Calculated properties

Formula, Symmetry, System, experiment, Theory, Remark, Result
SnSi3O8, P-4, -, -, PBEsol, without LO-TO splitting, highest-frequency Γ mode without LO–TO splitting 1101 cm^-1
ZnCuSr2O4, P4/mmm, -, -, r2SCAN+D4, -, V/N 15.7 Å3/atom
V2TaGe6, C222, -, -, PET-OMat-S (machine-learned potential), without LO-TO splitting, highest-frequency Γ mode without LO–TO splitting 268 cm^-1
SnLu2, P63/mmc, -, -, r²SCAN, -, ρλ along the c-axis 6.925 10⁻¹⁶ Ω m²
Sc2InYTe2, P4mm, -, -, LDA, -, density of states N(E) averaged over approximately EF ± 0.4 eV 0.854 states/eV per atom
InPtHfLi, F-43m, -, -, HSE06, -, average electron effective mass 1.06 m₀
Sn3S4Se2, C2/m, -1.5% strain applied along the [010] axis, -, PET-MAD-S 1.6+D3(BJ) (machine-learned potential), without LO-TO splitting, highest-frequency Γ mode without LO–TO splitting 335 cm^-1
GaAlIn2Se4, Cm, -, -, HSE06, -, mean Al–neighbor distance (4 nearest neighbors) 2.402 angstrom; mean Ga–neighbor distance (4 nearest neighbors) 2.425 angstrom
Cu4AgAl, F-43m, -, -, LDA, -, formation energy per atom -0.02 eV/atom
ZrAl2O5, Cmcm, -, -, r²SCAN, -, maximum zone-centre phonon frequency ω_max of the modelled cell 857.0 cm^-1
Pb2ScLiO6, R3, "uniaxial [11-20] strain of +1.6%, laterally clamped", -, PBEsol, without LO-TO splitting, highest-frequency Γ mode without LO–TO splitting 558 cm^-1
Na2YBiO4, P2/m, at 5 GPa, -, HSE12, -, computed Eg 3.52 eV
MgB2Se2S2, Cm, -, -, r²SCAN, -, mean S–neighbor distance (2 nearest neighbors) 1.930 angstrom; mean Se–neighbor distance (2 nearest neighbors) 2.072 angstrom
GeSi2C2Sn, I-4m2, -, -, LDA (VWN), -, density of states N(E) averaged over approximately EF ± 0.2 eV 0.176 states/eV per atom
Ga2MgS3Se, P1, cell parameters taken from CdGa2S3Se, -, r²SCAN, -, average nearest-neighbor distance ⟨dNN⟩ 2.335 angstrom; average nearest-neighbor distance at the 4-coordinate Mg site 2.509 angstrom
HgCd4SeTe4, I-4, -, -, PBEsol, -, lowest optical phonon frequency at Γ (imaginary shown as negative) 32.82 cm^-1
LuRb3BrCl5, P1, -, -, PBEsol, -, total (electronic + ionic) dielectric constant 6.9
AlRuNb, P-6m2, -, -, rev-vdW-DF2, -, V/N 15.7 Å3/atom
NbSrNO2, I4cm, -0.5% strain applied along the [110] axis, -, HSE06, -, V/N 13.3 Å3/atom
SnScMg2, P4/mmm, -, -, HSE06, -, "elastic modulus C13 27.35 GPa; elastic modulus C33 109.8 GPa; elastic modulus C44 51.26 GPa; ν_VRH 0.195; speed of sound (longitudinal, polycrystalline) 5.482 km s⁻¹; polycrystalline transverse sound velocity 3.373 km s⁻¹"
Ag2Lu2Ba2SeS5, Cm, -, -, r²SCAN, -, formation energy per atom -1.84 eV/atom
ZnMnLa6N2, I4/mmm, -, -, PBEsol, doubtful: the cell and its end members may not have kept one structure, energy relative to the composition-weighted average of La3ZnN and La3MnN in their P4/mmm forms 5.535 meV per atom
HfTe2 (hafnium ditelluride), P63mc, -, -, vdW-DF3-opt1, -, computed Eg 0.00 eV
HgMg2O3, I4/mmm, -, -, r²SCAN, -, V/N 11.5 Å3/atom
Ga4N3P, P3m1, -, -, HSEsol, without LO-TO splitting, highest-frequency Γ mode without LO–TO splitting 695 cm^-1
YZrIr2Al, I-4m2, -, -, AM05, -, computed Eg 0.00 eV
hexagonal gallium nitride, -, -, band gap = 3.36 eV (bulk), HSE06, -, computed Eg 3.20 eV
L12 Pd3Ti, -, -3% strain applied along the [111] axis, -, OFR2, -, computed Eg 0.00 eV
In2GaNaCl6, R-3, -, -, r²SCAN, without LO-TO splitting, highest-frequency Γ mode without LO–TO splitting 296 cm^-1
Cu2Ta2Si2AsP, P4mm, cell parameters taken from Zr2Cu2Si2AsP, -, HISS+SOC, -, computed Eg 0.00 eV
MnNi2Ga, Fm-3m, -, -, HSE06, doubtful; without LO-TO splitting, highest-frequency Γ mode without LO–TO splitting 252 cm^-1
Al4Ni2TaTi, Pmm2, -2% strain applied along the [001] axis, -, PBEsol, -, V/N 14.1 Å3/atom